DFT results

At the BLYP level, BaLiSi (P63/mmc, hexagonal) shows a heat of formation of -0.32 eV/atom.